DFT results

gaseous Zn(NMe2), name: (dimethylamido)zinc
functional: binary-encounter-Bethe (BEB) theory on Hartree-Fock orbitals with an ωB97M-V threshold
remark: not checked against measurements
total electron-impact ionization cross section at 8 eV: 0.0787 Å²
total electron-impact ionization cross section at 10 eV: 0.653 Å²
total electron-impact ionization cross section at 12 eV: 1.29 Å²
total electron-impact ionization cross section at 15 eV: 2.38 Å²
total electron-impact ionization cross section at 20 eV: 4.59 Å²
total electron-impact ionization cross section at 30 eV: 7.79 Å²

diamond cubic Si (Fd-3m), Ni on Si's site, charge +1, spin 1/2, about C3v symmetry, nucleus: Si with 4 Si at 2.36 Å, 7.64 Å from the atom with the most spin, mean of 3 alike
functional: PBEsol on HSE06 geometries
remark: sensitive to the k-mesh
net spin on the atom (in its Voronoi cell): 0.010 electrons